DFT results

Within r2SCAN, interstitial N at the (112)[1-10] symmetric tilt grain boundary in θ-CuAl2 (most stable interstitial site that displaces no host atom, one solute atom per 0.83 nm²) (remark: not checked against measurements; it's nearly two separate defects in one place) is found to have a segregation energy from an interstitial site in bulk CuAl2 (negative if bound) of 0.06 eV.